La-Pt-In compound La4PtIn3 in No. 25, on the lattice of La4NiIn3 / r2SCAN+rVV10 / density of states within about 0.2 eV of the Fermi level: 0.804 states/eV per atom
tin cobalt germanide (SnCo3Ge2) in No. 191 / HSEsol / density of states within about 0.2 eV of the Fermi level: 0.236 states/eV per atom
W-Co-Ni compound WCo2Ni in No. 123 / r2SCAN (remark: doubtful: the average over energy may be far from the value at the Fermi level itself, and can even change the other way) / density of states within about 0.2 eV of the Fermi level: 0.501 states/eV per atom
Mg-Zn-Ga-Al compound MgZnGaAl2 in No. 107 / r2SCAN / density of states within about 0.2 eV of the Fermi level: 0.215 states/eV per atom / Drude plasma energy (mean over directions): 6.717 eV / Drude plasma energy (in the basal plane): 7.586 eV / Drude plasma energy (along c): 4.503 eV / resistivity times mean free path, ρλ (mean over directions): 13.42 10⁻¹⁶ Ω m² / resistivity times mean free path, ρλ (in the basal plane): 10.62 10⁻¹⁶ Ω m²
Cr-Co compound CrCo8 in No. 139 / PBEsol (remark: doubtful) / density of states within about 0.2 eV of the Fermi level: 1.252 states/eV per atom / spin polarisation near the Fermi level: -54.53 % / shear modulus (Hill average): 127.0 GPa / Young's modulus (Hill average): 321.4 GPa / elastic constant C11: 435.6 GPa / elastic constant C12: 64.73 GPa
Ni-Ag-Cu compound NiAgCu2 in No. 119 / HSE06 / density of states within about 0.2 eV of the Fermi level: 0.311 states/eV per atom / mean Fermi velocity: 8.821 10⁵ m/s
chromium silicide (Cr3Si) in No. 223, -3.6% biaxial strain in the (001) plane / SOGGA / density of states within about 0.2 eV of the Fermi level: 0.613 states/eV per atom / energy relative to the unstrained cell: 60.37 meV/atom / mean in-plane stress, positive in tension: -25.75 GPa
aluminum silicide (Al5Si) in No. 65 / PBEsol / density of states within about 0.2 eV of the Fermi level: 0.414 states/eV per atom / Drude plasma energy (mean over directions): 11.20 eV / resistivity times mean free path, ρλ (mean over directions): 5.572 10⁻¹⁶ Ω m²